Q: What does r2SCAN+rVV10 give for LaMgInSe$_{3}$ [Cmcm]?
A: The rate of change of the band gap with pressure is -172 meV/GPa, the calculated volumetric deformation potential of the energy gap is 4.09 eV, the calculated direct band gap deformation potential ∂E$_{g}$,dir/∂ln V is 2.53 eV and the modulus of hydrostatic compression is 23.9 GPa.